Calculated properties

Calculations on a Se vacancy with added F near the interface of amorphous Al₂O₃ on monolayer WSe₂ (1.6 Å into the monolayer WSe2 from interface 1) with HSE06+D3(BJ) (remark: one site in one model; one charge is only metastable; this method missed its lab check) yield a -2/-3 transition energy above the valence-band top of single-layer WSe₂ of 2.04 eV.